Simulation summary

the gas-phase dissociative ionization e⁻ + Ru(cod)(CO) → Ru(cod)⁺ + CO + 2 e⁻ (cod: 1,5-cyclooctadiene) was studied in PBE0-D3(BJ)//ωB97X-D3(BJ) (remark: not checked against measurements), where its thermochemical threshold energy at 0 K equals 7.90 eV.
the gas-phase reaction [AlH2(OtBu)]2 → 2 AlH2(OtBu) was studied in a collision-limit estimate on r2SCAN-D4//PBE0-D3(BJ) (remark: not checked against measurements), where its log10 of an upper bound on the high-pressure rate constant in s⁻¹ (200 °C) equals -8.1, its log10 of an upper bound on the high-pressure rate constant in s⁻¹ (300 °C) equals -3.1 and its log10 of an upper bound on the high-pressure rate constant in s⁻¹ (400 °C) equals 0.5.
Within r²SCAN, a Ga atom (bonded to 5 O; to 6 O without the defect; 2.25 Å from the defect) at an O vacancy (charge +2; the missing O was bonded to 4 Ga; nearest metals Ga at 2.1 Å, Ga at 2.1 Å, Ga at 2.1 Å, Ga at 2.2 Å and Ga at 3.3 Å) in amorphous In-Ga-O with In:Ga = 1:2 (remark: not checked against measurements; a learned potential made the glass; without the cell's charged background, about 0.2 eV higher per unit of positive charge; with the core hole its sign may differ) is found to have an initial-state Ga 1s binding-energy shift (relative to its element's mean in the defect-free film) of -0.06 eV and an initial-state Ga 1s binding-energy shift (relative to the same atom without the defect) of 0.06 eV.
a freestanding HfO₂ membrane with (101) faces and 5 cation layers, derived from the tetragonal P42/nmc polymorph (planes indexed using lattice constants 3.6, 3.6, 5.2 Å, after adsorption of 3 NH₃ on each face of the 45 Å² cell) was studied in r2SCAN+rVV10 (remark: not checked against measurements; it may have no barrier to the lower form; sensitive to the arrangement of H; only metastable), where its magnitude of the difference between its faces' vacuum levels equals 0.00 eV and its change in ionisation energy from the bare film (from the bulk band edge, mean of both faces) equals -2.46 eV.
A Br atom (bonded to Si of the surface) of reacted HBr (split into Br (on Si) and H (on N)) on bare (0001) face of beta-Si₃N₄ (0.67 nm⁻² coverage) was studied in r2SCAN+rVV10 (remark: the surface is metastable, as it has a lower form; other products may be lower), where its bond length Br-Si (to the surface) equals 2.19 Å and its height above the adsorbate-free surface's top heavy atom equals 1.8 Å.
An O atom (neighbours Ga at 1.91 Å (which has 3 O), Zn at 1.93 Å (4 O), Zn at 2.02 Å (3 O), Zn at 2.09 Å (4 O); 2.68 Å from the defect) at an O vacancy holding one H (charge -1; as H on metal; the missing O was bonded to 1 In, 1 Ga and 1 Zn; nearest metals In at 1.5 Å, Ga at 1.7 Å, Zn at 1.9 Å, Zn at 3.4 Å and Zn at 3.4 Å) in amorphous InGaZnO₄ with a low mass density of 5.24 g cm⁻³ was studied in LAK ΔSCF on r2SCAN geometries (remark: not checked against measurements; a learned potential made the glass; metals trap two of the electrons, and in HSE06 such forms are almost never as stable as charge +1; without the cell's charged background, about 0.2 eV higher per unit of positive charge), where its core-level O 1s binding-energy shift (relative to its element's mean in the defect-free film) equals -0.01 eV.
SiHCl₃(a) → SiCl₃(a) + H(a) on Si-terminated C54-TiSi₂(111) with 8.8 atoms/nm² of predeposited Si (supercell area of 1.36 nm²) was studied in harmonic transition-state theory on RPBE//rev-vdW-DF2 (remark: the reactant is unbound in this method, so this means little), where its log10 of the forward rate constant in s⁻¹ (200 °C) equals 0.4, its log10 of the forward rate constant in s⁻¹ (300 °C) equals 2.4 and its log10 of the forward rate constant in s⁻¹ (400 °C) equals 3.8.
The reaction BuPO3H2 → O2P(OH)Bu* + H* (by O-H scission, opening one of the surface's Si-O bonds; BuPO3H2 = butylphosphonic acid) on methylated a-SiO₂ representing SiOCH, with surface densities of 2.8 nm⁻² for Si-CH₃ and 1.4 nm⁻² for OH (surface cell area 1.45 nm², p = 10 Pa) was studied in transition-state theory on HSE06-D3(BJ)//r2SCAN+rVV10 (remark: r2SCAN+rVV10 missed its lab check on sticking probabilities; a lower path may exist; one patch of a glass that a learned potential made; the slab may have a lower form; with estimated vibrations), where its log10 of the rate constant of the reaction from the adsorbed state in s⁻¹ (250 °C) equals -4.5.
Within r²SCAN, a single oxygen vacancy flanked by 2 N that substitute for 2 O, near the interface of amorphous HfO₂ on amorphous In₂O₃ (2.4 angstroms inside the In₂O₃ (amorphous) from interface 1) (remark: one site in one model; the glass itself may hold the carrier; the same calculation in HSE06 missed its lab check) is found to have a transition level above valence band of amorphous In2O3 (+3/+1) of 0.54 eV.
Within ωB97M-V/SMD//B3LYP-D4, the aqueous cleavage of the Ge-Si bond of GeH2(SiH3)-SiH3 (a cluster model of SiGe) by HF with HCl (3 further explicit waters, etchant at 1 mol/L, its parts already together, an alternative to the lowest path found, dissociative path) (remark: this method missed its lab check; rough, as a constrained structure stands in for a saddle; ωB97M-V's barriers for Ge and SiGe are far above those from measured etch rates) is found to have a Gibbs energy barrier at 25 °C (largest rise from the reactants or any minimum reached first) of 173.4 kJ/mol.
Er on Si's site in 4H-SiC (P63mc) (4H polytype, quasi-cubic (k) Si site, charge -1) was studied in GGA-PBEsol (remark: from a small supercell, whose images affect the defect strongly), where its on-site force constant of Er (softest direction) equals 19.9 eV/Å², its on-site force constant of Er (intermediate direction) equals 23.0 eV/Å² and its on-site force constant of Er (stiffest direction) equals 23.0 eV/Å².
Within HSE06 on r2SCAN geometries, an O atom (bonded to 1 In and 3 Zn; 3.80 Å from the defect) at an O vacancy holding two H (charge +2; as one H on metal and a hydroxyl; the missing O was bonded to 1 In and 3 Zn; nearest metals Zn at 2.0 Å, Zn at 2.3 Å, Zn at 2.4 Å, In at 2.4 Å and Zn at 3.2 Å) in amorphous In-Zn-O with In:Zn = 1:3 (remark: such values missed their lab check; a learned potential made the glass) is found to have a quadrupole coupling C_Q of ¹⁷O of 3.46 MHz.